## alpha-Al₂O₃, Ca–vacancy complex (Ca_Al–V_Al), charge -3, spin 1/2, about C1 symmetry, nucleus: Al with 6 O at 1.83 to 1.97 Å, part of the defect, 3.7 Å from the atom with the most spin
PBEsol on HSE06 geometries results
remark: the isotropic part lacks core polarization
isotropic ²⁷Al hyperfine coupling a: -0.12 MHz
axial ²⁷Al hyperfine coupling b (A∥ = a + 2b): 0.29 MHz

## AlN, C–Zr complex (C_N–Zr_Al), charge +1, spin 1/2, about C3v symmetry, nucleus: Al with 4 N at 1.89 to 1.90 Å, 2.87 Å from the atom with the most spin
r2SCAN on HSE06 geometries results
remark: the isotropic part lacks core polarization
isotropic ²⁷Al hyperfine coupling a: 6.75 MHz
axial ²⁷Al hyperfine coupling b (A∥ = a + 2b): 0.30 MHz